ordered Si0.5Ge0.5 (11-20) (R-3m) (7.9 Å film, hydrogen-capped) was studied in PW91, where its electron affinity χ equals 3.55 eV.

A (10-10)-oriented film of La (about 10 Å thick, with Sc for the outermost La) was studied in r²SCAN+rVV10, where its computed band gap equals 0.00 eV.

Within GGA-PBEsol, a neutral vacancy on the Ta sublattice in Ru3Ta (Pm-3m) (32-atom cell, Ta-rich) is found to have a formation energy E_f of 4.79 eV.

Sb3AsO6 (P21) was studied in PBE+D3(BJ) (remark: doubtful), where its volume equals 16.6 A^3/atom.